Calculated properties

[r²SCAN] orthorhombic FeNi5Pt8In2 (Fmmm): ρ = 15.55 g/cm3, mean NN distance = 2.636 angstrom, lattice constant a = 7.427 angstrom, cell length b = 7.871 angstrom, unit cell dimension c = 15.63 angstrom, Fe–neighbour distance averaged over the 12 closest atoms = 2.675 angstrom
[HSE] HfZrO4 (P4/nbm): ρ = 8.404 g/cm3, mean NN distance = 2.074 angstrom, lattice constant a = 5.101 angstrom, unit cell dimension c = 5.069 angstrom, Zr–neighbour distance averaged over the 4 closest atoms = 2.049 angstrom, Hf–neighbour distance averaged over the 4 closest atoms = 2.197 angstrom
[r²SCAN] monoclinic MgAg2SiTeS3 (Cm): ρ = 4.320 g/cm3, mean NN distance = 2.329 angstrom, lattice constant a = 8.142 angstrom, cell length b = 7.835 angstrom, unit cell dimension c = 7.150 angstrom, interaxial angle β in the conventional cell = 124.0 degrees
[GGA-PBEsol] orthorhombic Mn4Fe3NiGe4 (Imm2): ρ = 8.674 g/cm3, mean NN distance = 2.374 angstrom, lattice constant a = 4.043 angstrom, cell length b = 9.999 angstrom, unit cell dimension c = 6.975 angstrom, Fe–neighbour distance averaged over the 11 closest atoms = 2.528 angstrom
[r²SCAN] monoclinic Pd3Te3Se (Cm): ρ = 8.165 g/cm3, mean NN distance = 2.651 angstrom, lattice constant a = 13.13 angstrom, cell length b = 4.127 angstrom, unit cell dimension c = 6.805 angstrom, interaxial angle β in the conventional cell = 120.5 degrees
[r²SCAN] orthorhombic ZnIr2Pd5 (Imma): ρ = 13.98 g/cm3, mean NN distance = 2.700 angstrom, lattice constant a = 7.757 angstrom, cell length b = 7.761 angstrom, unit cell dimension c = 7.751 angstrom, Ir–neighbour distance averaged over the 12 closest atoms = 2.737 angstrom
[GGA-PBEsol] Li4Ba2As3P (Amm2): ρ = 4.396 g/cm3, mean NN distance = 2.705 angstrom, lattice constant a = 6.348 angstrom, cell length b = 6.344 angstrom, unit cell dimension c = 10.47 angstrom, As–neighbour distance averaged over the 5 closest atoms = 2.617 angstrom
[r²SCAN] trigonal NaAgBaFeV2O8 (P3m1): ρ = 5.081 g/cm3, mean NN distance = 1.893 angstrom, lattice constant a = 5.495 angstrom, unit cell dimension c = 6.922 angstrom, ⟨dNN⟩ for Na = 2.321 angstrom, ⟨dNN⟩ for Ag = 2.288 angstrom
[HSE] tetragonal La2VAsO8 (I-4m2): ρ = 4.893 g/cm3, mean NN distance = 1.827 angstrom, lattice constant a = 7.431 angstrom, unit cell dimension c = 6.536 angstrom, La–neighbour distance averaged over the 8 closest atoms = 2.509 angstrom
[r²SCAN] orthorhombic Ti2MoWGe4Si4 (C222): ρ = 7.390 g/cm3, mean NN distance = 2.542 angstrom, lattice constant a = 8.525 angstrom, cell length b = 8.643 angstrom, unit cell dimension c = 4.747 angstrom, W–neighbour distance averaged over the 10 closest atoms = 2.715 angstrom
[r²SCAN] ZrPtNi3Pd (R3m): ρ = 11.60 g/cm3, mean NN distance = 2.543 angstrom, lattice constant a = 4.816 angstrom, unit cell dimension c = 12.16 angstrom, Ni–neighbour distance averaged over the 6 closest atoms = 2.424 angstrom, Pd–neighbour distance averaged over the 6 closest atoms = 2.458 angstrom
[HSE] Cs2CdGeS2O2 (C2): ρ = 4.333 g/cm3, mean NN distance = 2.309 angstrom, lattice constant a = 9.638 angstrom, cell length b = 8.794 angstrom, unit cell dimension c = 6.537 angstrom, interaxial angle β in the conventional cell = 130.8 degrees
[r2SCAN+D3(BJ)] monoclinic AlS (C2/m): ρ = 2.255 g/cm3, mean NN distance = 2.299 angstrom, lattice constant a = 15.93 angstrom, cell length b = 3.592 angstrom, Al–neighbour distance averaged over the 4 closest atoms = 2.370 angstrom
[r²SCAN] monoclinic Co2Rh3PtNi2 (Cm): ρ = 12.04 g/cm3, mean NN distance = 2.562 angstrom, lattice constant a = 17.17 angstrom, cell length b = 2.676 angstrom, unit cell dimension c = 4.437 angstrom, interaxial angle β in the conventional cell = 91.65 degrees
[HSE] monoclinic Sr2ScAgTe4 (P2/m): ρ = 5.491 g/cm3, mean NN distance = 3.066 angstrom, lattice constant a = 7.692 angstrom, cell length b = 4.468 angstrom, unit cell dimension c = 7.836 angstrom, interaxial angle β in the conventional cell = 109.7 degrees
[HSE06+D3] orthorhombic Bi2Te3 (Pnma): ρ = 7.643 g/cm3, mean NN distance = 2.956 angstrom, lattice constant a = 13.10 angstrom, cell length b = 4.333 angstrom, unit cell dimension c = 12.26 angstrom, Te–neighbour distance averaged over the 3 closest atoms = 3.096 angstrom [measured: Bi2Te3 (tellurobismuthite, R-3m): density 7.74 g/cm³]
[GGA-PBEsol] orthorhombic Ni5CuAu3 (Imm2): ρ = 13.72 g/cm3, mean NN distance = 2.486 angstrom, lattice constant a = 3.730 angstrom, cell length b = 7.868 angstrom, unit cell dimension c = 7.818 angstrom, Cu–neighbour distance averaged over the 12 closest atoms = 2.630 angstrom
[r2SCAN+D3(BJ)] monoclinic W4ReS9Te (Cm): ρ = 7.824 g/cm3, mean NN distance = 2.416 angstrom, lattice constant a = 18.09 angstrom, cell length b = 3.232 angstrom, unit cell dimension c = 9.737 angstrom, interaxial angle β in the conventional cell = 94.04 degrees
[GGA-PBEsol] tetragonal TaAg8 (I4/mmm): ρ = 11.50 g/cm3, mean NN distance = 2.831 angstrom, lattice constant a = 8.800 angstrom, unit cell dimension c = 3.893 angstrom, Ag–neighbour distance averaged over the 12 closest atoms = 2.876 angstrom
[r²SCAN] Y8C2Bi3Sb (Amm2): ρ = 6.649 g/cm3, mean NN distance = 2.653 angstrom, lattice constant a = 6.830 angstrom, cell length b = 6.830 angstrom, unit cell dimension c = 15.89 angstrom, Sb–neighbour distance averaged over the 9 closest atoms = 3.332 angstrom
[GGA-PBEsol] GeGaF5 (C2/c): ρ = 4.165 g/cm3, mean NN distance = 1.922 angstrom, lattice constant a = 7.376 angstrom, cell length b = 7.303 angstrom, unit cell dimension c = 7.204 angstrom, interaxial angle β in the conventional cell = 102.7 degrees
[GGA-PBEsol] monoclinic Zn2Si2PSbAs2 (C2): ρ = 4.627 g/cm3, mean NN distance = 2.351 angstrom, lattice constant a = 12.28 angstrom, cell length b = 5.649 angstrom, unit cell dimension c = 5.653 angstrom, interaxial angle β in the conventional cell = 116.4 degrees
[GGA-PBEsol] cubic ordered CdSe0.25S0.75 (P-43m): ρ = 5.060 g/cm3, mean NN distance = 2.544 angstrom, lattice constant a = 5.897 angstrom, S–neighbour distance averaged over the 4 closest atoms = 2.533 angstrom, Se–neighbour distance averaged over the 4 closest atoms = 2.615 angstrom
[r²SCAN] tetragonal V12Zn3HgN2 (I4mm): ρ = 7.525 g/cm3, mean NN distance = 2.260 angstrom, lattice constant a = 5.712 angstrom, unit cell dimension c = 14.02 angstrom, Zn–neighbour distance averaged over the 12 closest atoms = 2.719 angstrom, Hg–neighbour distance averaged over the 12 closest atoms = 2.797 angstrom
[HSE] hexagonal Hg4N2ICl (P63/mmc): ρ = 7.524 g/cm3, mean NN distance = 2.401 angstrom, lattice constant a = 6.606 angstrom, unit cell dimension c = 11.59 angstrom, Cl–neighbour distance averaged over the 6 closest atoms = 3.303 angstrom, I–neighbour distance averaged over the 6 closest atoms = 3.469 angstrom
[GGA-PBEsol] Pr2Ag2O5 (C2/m): ρ = 7.801 g/cm3, mean NN distance = 2.152 angstrom, lattice constant a = 12.26 angstrom, cell length b = 4.164 angstrom, unit cell dimension c = 5.040 angstrom, interaxial angle β in the conventional cell = 107.2 degrees
[r²SCAN] Ba2GeTe4 (P21/m): ρ = 5.234 g/cm3, mean NN distance = 2.849 angstrom, lattice constant a = 7.748 angstrom, cell length b = 7.704 angstrom, unit cell dimension c = 9.601 angstrom, interaxial angle β in the conventional cell = 108.3 degrees
[GGA-PBEsol] cubic URe3O12 (Im-3m): ρ = 7.172 g/cm3, mean NN distance = 1.884 angstrom, lattice constant a = 7.707 angstrom, U–neighbour distance averaged over the 6 closest atoms = 2.012 angstrom, Re–neighbour distance averaged over the 6 closest atoms = 1.898 angstrom
[GGA-PBEsol] orthorhombic Mn2Fe2PdNi5 (Pmmm): ρ = 9.059 g/cm3, mean NN distance = 2.467 angstrom, lattice constant a = 2.571 angstrom, cell length b = 3.456 angstrom, unit cell dimension c = 12.82 angstrom, Fe–neighbour distance averaged over the 12 closest atoms = 2.499 angstrom
[r²SCAN] Zr4SnSiGe2 (Cm): ρ = 6.976 g/cm3, mean NN distance = 2.707 angstrom, lattice constant a = 10.95 angstrom, cell length b = 7.990 angstrom, unit cell dimension c = 9.001 angstrom, interaxial angle β in the conventional cell = 127.4 degrees
[r²SCAN] orthorhombic RhPdAu7 (Imm2): ρ = 17.43 g/cm3, mean NN distance = 2.842 angstrom, lattice constant a = 4.044 angstrom, cell length b = 8.625 angstrom, unit cell dimension c = 8.675 angstrom, Pd–neighbour distance averaged over the 12 closest atoms = 2.871 angstrom
[r²SCAN] monoclinic SnPbGe3Si (Cm): ρ = 5.871 g/cm3, mean NN distance = 2.528 angstrom, lattice constant a = 14.08 angstrom, cell length b = 4.219 angstrom, unit cell dimension c = 6.026 angstrom, interaxial angle β in the conventional cell = 115.3 degrees